According to DFT-HSE06, an O vacancy with 2 N in place of 2 O beside it near the interface of amorphous HfO2 on amorphous InGaZn4O7 (0.6 Å into the amorphous InGaZn4O7 from interface 1) (remark: one site in one model) has a total spin magnetization in charge state +3 of 1 μB and a Hirshfeld spin population of the most spin-polarized atom, N, charge state +3 of 0.62 μB.
According to DFT-HSE06, O vacancy in the vicinity of the a-Al2O3/a-ZrO2 interface (a-Al2O3 side, 0.5 Å from interface 2, local coordination 2 Al + 1 Zr) (remark: one site in one model) has a total spin magnetization in charge state +2 of 0.00 μB and a shortest Al-Zr distance across the vacancy in charge state +2 of 3.55 Å.
According to DFT-HSE06, an O vacancy with added N near the interface of amorphous SiO2 on amorphous InGaZnO4 (model 2) (1.7 Å into the amorphous SiO2 from interface 1) (remark: one site in one model) has a total spin magnetization in charge state +3 of 0.00 μB, a d(N–O), shortest bond of the N atom, q = +3 of 1.188 Å and an IAO charge of the N atom, charge state +3 of -0.12 e.
According to DFT-HSE06, Si dangling-bond defect of the Si_2O≡Si type near the interface of HfO2 on Si(001) (depth 0.5 Å in the Si, upper (001) face against HfO2, interface 1) (remark: one site in one model) has a total spin magnetization in charge state -1 of 0.00 μB, a d(Si–O), shortest bond of the Si atom, q = -1 of 1.743 Å and an IAO charge of the Si atom, charge state -1 of 0.19 e.
At the DFT-HSE06 level, a Ga vacancy near the interface of Al2O3 on GaN(0001) (6.1 Å deep in GaN from interface 1, the Ga-polar (0001) face of GaN in contact with Al2O3, 4-fold N coordinated) (remark: one site in one model) shows a total spin magnetization in charge state -1 of 2 μB, a d(N–N), shortest across the vacancy in the -1 charge state of 3.38 Å and a Hirshfeld spin population of the most spin-polarized atom, N, charge state -1 of 0.74 μB.
At the DFT-HSE06 level, a Si vacancy near the interface of SiO2 on Si0.75Ge0.25(001) strained to Si (8.9 Å into the Si0.75Ge0.25 from interface 2, at a site bonded to 1 Ge + 3 Si) (remark: one site in one model) shows a total spin magnetization in charge state +1 of 1 μB, a shortest Si-Ge distance across the vacancy in charge state +1 of 3.13 Å and a Hirshfeld spin population of the most spin-polarized atom, Si, charge state +1 of 0.43 μB.
According to DFT-HSE06, an O vacancy with 2 N in place of 2 O beside it near the interface of amorphous HfO2 on amorphous In2O3 (0.0 Å into the amorphous HfO2 from interface 1) (remark: one site in one model; the defect moves or rebonds away from this site) has a total spin magnetization in charge state +1 of 1 μB and a Hirshfeld spin population of the most spin-polarized atom, N, charge state +1 of 0.71 μB.
At the DFT-HSE06 level, a single Bi atom adsorbed on a suspended 2H-MoSe2 monolayer (remark: the spin is unsure; such sites, shapes and spins missed their lab check) shows a total spin magnetization for charge state -1 of 2 μB.
At the DFT-HSE06 level, an N vacancy in the near-interface region of Si3N4 on polar-face GaN (3.3 Å deep in GaN from interface 2, the N-polar (000-1) face of GaN in contact with Si3N4, 4-fold Ga coordinated) (remark: one site in one model) shows a total spin magnetization in charge state +3 of 0.00 μB and a d(Ga–Ga), shortest across the vacancy in the +3 charge state of 3.85 Å.
According to DFT-HSE06, a single N-for-S substitution at an inner site of unsupported monolayer TiS3 (remark: such sites, shapes and spins missed their lab check) has a total spin magnetization for charge state +1 of 0.0 μB, a d_min(N–Ti) in charge state +1 of 1.75 Å, a net atomic charge of N from Bader analysis, charge state +1 of -1.35 e, a total spin magnetization for charge state 0 of 1 μB, a d_min(N–Ti) in charge state 0 of 1.75 Å and a net atomic charge of N from Bader analysis, charge state 0 of -1.35 e.
According to DFT-HSE06, an O vacancy near the interfaces of HfO2 over SiO2 on Si(001) (2.7 Å into the amorphous SiO2 from interface 2, the first interface of SiO2 with HfO2, at a site bonded to 2 Si) (remark: one site in one model) has a total spin magnetization in charge state 0 of 0.00 μB and a d(Si–Si), shortest across the vacancy in the 0 charge state of 2.41 Å.
According to DFT-HSE06, a Ga dangling bond (backed by two As and one O) with Si in place of the Ga near the interface of Al2O3 on cation-terminated In0.5Ga0.5As(001) (0.4 Å into In0.5Ga0.5As from interface 1 (cation-terminated top (001) face of In0.5Ga0.5As, in contact with Al2O3)) (remark: one site in one model; the defect moves or rebonds away from this site) has a total spin magnetization in charge state +1 of 1 μB, a d(Si–O), shortest bond of the Si atom, q = +1 of 1.644 Å, an IAO charge of the Si atom, charge state +1 of 0.73 e and a Hirshfeld spin population of the most spin-polarized atom, Si, charge state +1 of 0.50 μB.
According to DFT-HSE06, a Si vacancy near the interface of HfO2/SiO2 on Si0.75Ge0.25(001) strained to Si (1.7 Å into the Si0.75Ge0.25 from interface 1, the upper (001) face of Si0.75Ge0.25 against SiO2, at a site bonded to 1 Ge + 3 Si) (remark: one site in one model) has a total spin magnetization in charge state -4 of 0.00 μB and a d(Si–Si), shortest across the vacancy in the -4 charge state of 3.25 Å.
At the DFT-HSE06 level, interstitial H near the Si(110)/SiO2 interface (0.0 Å from interface 2 into the Si, q = +1: bonded to 1 O, q = -1: bonded to 1 Si) (remark: one site in one model; its depth differs with its charge) shows a total spin magnetization in charge state +1 of 0.00 μB, a d(H–O), shortest bond of the H atom, q = +1 of 0.987 Å and an IAO charge of the H atom, charge state +1 of 0.42 e.
According to DFT-HSE06, V_O with added N near the a-Al2O3/a-InGa3Zn2O8 interface (d_int = 1.1 Å (in a-InGa3Zn2O8, from interface #1)) (remark: one site in one model) has a total spin magnetization in charge state +3 of 2 μB, a d(N–O), shortest bond of the N atom, q = +3 of 1.214 Å, an IAO charge of the N atom, charge state +3 of -0.12 e and a Hirshfeld spin population of the most spin-polarized atom, N, charge state +3 of 0.97 μB.
At the DFT-HSE06 level, O vacancy in the vicinity of the a-In3GaZn2O8/a-Al2O3 interface (distance to interface 2 = 1.4 Å, in a-In3GaZn2O8, nearest neighbors 1 × Ga, 2 × In, 1 × Zn) (remark: one site in one model) shows a total spin magnetization in charge state +1 of 1 μB, a shortest Ga-Zn distance across the vacancy in charge state +1 of 3.05 Å and a Hirshfeld spin population of the most spin-polarized atom, In, charge state +1 of 0.40 μB.
At the DFT-HSE06 level, O vacancy in the vicinity of the a-In3GaZn2O8/a-HfO2 interface (distance to interface 2 = 6.6 Å, in a-In3GaZn2O8, nearest neighbors 1 × Ga, 1 × In, 1 × Zn) (remark: one site in one model) shows a total spin magnetization in charge state 0 of 0.00 μB and a shortest Ga-In distance across the vacancy in charge state 0 of 2.62 Å.
According to HSE06+D3(BJ), a near-interfacial H_i defect in the a-HfO2/single-layer WS2 heterostructure (0.4 Å into the monolayer WS2 from interface 2, bonded to 1 O at charge +1, bonded to 1 Hf at charge -1) (remark: one site in one model) has a total spin magnetization in charge state 0 of 1 μB, a d(H–S), shortest bond of the H atom, q = 0 of 1.418 Å, an IAO charge of the H atom, charge state 0 of 0.02 e and a Hirshfeld spin population of the most spin-polarized atom, W, charge state 0 of 0.50 μB.
At the DFT-HSE06 level, free-standing 2H-WSe2 monolayer containing Ta_W beside V_Se (remark: such sites, shapes and spins missed their lab check) shows a total spin magnetization for charge state +1 of 0.0 μB, a d_min(Ta–Se) in charge state +1 of 2.53 Å, a net atomic charge of Ta from Bader analysis, charge state +1 of 1.49 e, a total spin magnetization for charge state 0 of 1 μB, a d_min(Ta–Se) in charge state 0 of 2.54 Å and a net atomic charge of Ta from Bader analysis, charge state 0 of 1.50 e.
At the r2SCAN+rVV10 level, free-standing pristine monolayer 1T-HfS2 (in a periodic sheet of 48 atoms) shows a net spin magnetic moment μs of 0.00 μB and a radius of the widest straight channel through the sheet (to the nuclei) of 1.20 Å.
According to DFT-HSE06, a C dangling bond (backed by three Si, a C adatom over a second-layer C) with added H near the interface of SiO2 on the polar faces of 4H-SiC (0.4 Å into the amorphous SiO2 from interface 1, the Si face (0001) of 4H-SiC against SiO2) (remark: one site in one model) has a total spin magnetization in charge state +1 of 1 μB and a Hirshfeld spin population of the most spin-polarized atom, C, charge state +1 of 0.30 μB.
According to DFT-HSE06, an N vacancy close to the interface between SiO2 and the underlying Si3N4 (0.7 Å from interface 1 in a-Si3N4, coordinated by 3 Si) (remark: one site in one model) has a total spin magnetization in charge state 0 of 1 μB, a d(Si–Si), shortest across the vacancy in the 0 charge state of 2.44 Å and a Hirshfeld spin population of the most spin-polarized atom, Si, charge state 0 of 0.42 μB.
At the DFT-HSE06 level, an O vacancy near the interface of amorphous HfO2 on amorphous InGaZnO4 (4.0 Å into the amorphous InGaZnO4 from interface 1, at a site bonded to 3 Ga) (remark: one site in one model) shows a total spin magnetization in charge state +1 of 1 μB, a d(Ga–Ga), shortest across the vacancy in the +1 charge state of 3.29 Å and a Hirshfeld spin population of the most spin-polarized atom, Ga, charge state +1 of 0.41 μB.
According to DFT-HSE06, free-standing 2H-MoTe2 monolayer containing Zr_Mo beside V_Te (remark: the spin is unsure; may be a broken-symmetry spin state; such sites, shapes and spins missed their lab check) has a total spin magnetization for charge state 0 of 2 μB.